pristine monoclinic HfO<sub>2</sub>(001), F atom (bonded to Xe, and to Hf of the surface) of intact adsorbed XeF2, surface coverage 0.95 nm⁻² | r2SCAN+rVV10 (remark: the surface is metastable, as it has a lower form; at best metastable, as a reacted form is lower) | bond length F-Xe: 2.11 Å | bond length F-Hf (to the surface): 2.22 Å | height above the adsorbate-free surface's top heavy atom: 1.2 Å